| Formula | Symmetry | System | Functional | Remark | net spin magnetisation per cell [Bohr magnetons] | max. atomic spin moment ms [Bohr magnetons] |
|---|---|---|---|---|---|---|
| Al7P6As | Cm | neutral Al vacancy (site 4 of 7), 42-atom cell | DFT (LDA) | doubtful | 0.258 | 0.120 |
| AlIn2P3 | I-4m2 | Ru replacing In (Ru_In), 1 out of 10 | DFT (LDA) | doubtful: the moment doesn't fit the electron count, so bands are partly filled on this k-mesh | 0.531 | 0.234 |
| Mo2W2S7Se | P3m1 | Cl replacing Se (Cl_Se), 1 out of 4 | PBE+D3(BJ) | doubtful: the moment doesn't fit the electron count, so bands are partly filled on this k-mesh | 0.776 | 0.160 |
| sodium metasilicate | Cmc21 | N replacing O (N_O) (4-fold site), 1 out of 18 | DFT (LDA) | - | 1 | 0.402 |